{"formula": "Ru7Co3", "sg": "P-6m2", "xc": "DFT (PBEsol)", "incompressibility [GPa]": 304}